DFT results

Calculations on Pr2TiO5 in Pnma, orthorhombic with r²SCAN yield a modulus of rigidity of 57 GPa and a modulus of elasticity in tension of 149 GPa. Calculations on Ra3BiO in Pm-3m with r2SCAN+rVV10 yield a modulus of rigidity of 19 GPa and a modulus of elasticity in tension of 48 GPa. Calculations on YAl in Pm-3m, cubic with r²SCAN yield a modulus of rigidity of 38 GPa and a modulus of elasticity in tension of 96 GPa. With r²SCAN, we obtain for Fe2CoAl2B2 in Cmmm, orthorhombic a modulus of rigidity of 136 GPa and a modulus of elasticity in tension of 331 GPa. Calculations on MnPt5 in Cmmm, orthorhombic with r²SCAN yield a modulus of rigidity of 85 GPa and a modulus of elasticity in tension of 228 GPa. Calculations on AcPt3 in Pm-3m, cubic with r²SCAN yield a modulus of rigidity of 41 GPa and a modulus of elasticity in tension of 113 GPa. With GGA-PBEsol, we obtain for V3Cr2B6 in Cmmm, orthorhombic a modulus of rigidity of 240 GPa and a modulus of elasticity in tension of 570 GPa. With r²SCAN, we obtain for Sr4SnN4 in P21/c a modulus of rigidity of 40 GPa and a modulus of elasticity in tension of 101 GPa. Calculations on CdI2-type germanium ditelluride with r2SCAN+rVV10 yield a modulus of rigidity of 9 GPa and a modulus of elasticity in tension of 25 GPa. Calculations on UNiGe in Pnma, orthorhombic with r²SCAN yield a modulus of rigidity of 58 GPa and a modulus of elasticity in tension of 143 GPa. With r²SCAN, we obtain for Sc3TaRu4 in Im-3m, cubic a modulus of rigidity of 90 GPa and a modulus of elasticity in tension of 233 GPa. Calculations on Mn12Fe17 in I-43m with r²SCAN yield a modulus of rigidity of 62 GPa and a modulus of elasticity in tension of 157 GPa. With r²SCAN, we obtain for L10 NiCu a modulus of rigidity of 71 GPa and a modulus of elasticity in tension of 189 GPa. In the lab, Cu0.5Ni0.5 (alloy, Fm-3m) shows a Young's modulus of 200 GPa (film, homogeneous annealed foil, (111) texture, in-plane, microtensile test). With r²SCAN, we obtain for Pd4GaSn in Pnma, orthorhombic a modulus of rigidity of 25 GPa and a modulus of elasticity in tension of 69 GPa. With r²SCAN, we obtain for Li2HgSiSe4 in I-42m a modulus of rigidity of 16 GPa and a modulus of elasticity in tension of 43 GPa. Calculations on alpha-copper pyrovanadate with r²SCAN yield a modulus of rigidity of 30 GPa and a modulus of elasticity in tension of 81 GPa.